crystal, symmetry, case, method, remark, result
ErAlSi2, P-3m1, -, hybrid DFT (HSE06), -, net magnetic moment μ 0.7 μ_B/atom
Pt4CoCu5, C2/m, -, SevenNet-l3i5 (machine-learned potential), -, isotropic shear modulus μ (Hill approximation) 54.05 GPa; Hill-averaged Young's modulus 147.4 GPa; ν (Hill average) 0.364; longitudinal wave speed c_L in a polycrystal 4.175 km/s; v_t (polycrystal) 1.933 km/s; Debye temperature from elastic constants 273.7 K
ZnAl2B6, P6/mmm, -, AM05, -, mean atomic volume 9 Å^3/atom
MnFe5Ga4, P4/mmm, +3.38% shear strain between [100] and [001], hybrid DFT (HSE06), -, net magnetic moment μ 1.8 μ_B/atom
Zr2CoNiBi2, P-4m2, -, DFT (r2SCAN), -, cell length a 4.393 angstrom; lattice constant c 6.210 angstrom; theoretical density 9.951 g/cc; mean NN distance 2.668 angstrom
VMoNi12In2, I4/mmm, -, PET-OMat-S (machine-learned potential), -, mean atomic volume 12 Å^3/atom
Nb2MoIrO8, Imm2, -, DFT (PBEsol), -, DOS near E_F (about ±0.4 eV) 0.307 states/eV per atom; DOS spin polarization near E_F 19.63 %; largest local spin magnetic moment μ_spin 0.600 μB
Co4PdNi, P-6m2, -, EAM (force field), -, lowest zone-centre optic mode frequency (negative when imaginary) 56.95 1/cm
MgIn2S3, P-3m1, -, DFT (PBEsol), -, DOS near E_F (about ±0.2 eV) 0.373 states/eV per atom; isotropic shear modulus μ (Hill approximation) 28.12 GPa; Hill-averaged Young's modulus 74.21 GPa; second-order elastic constant C11 104.3 GPa; second-order elastic constant C12 43.76 GPa; second-order elastic constant C13 53.63 GPa
Hg2MgSTe2, I-4m2, -, HSE12, -, theoretical energy gap 1.3 eV
AgInSeTe, R3m, +1.2% (0001) biaxial strain, TM, doubtful, mean Fermi velocity ⟨v_F⟩ 3.383 10⁵ m/s
LuAgOSe, P4/nmm, -, DFT (r2SCAN), -, E_f -2.1 eV atom⁻¹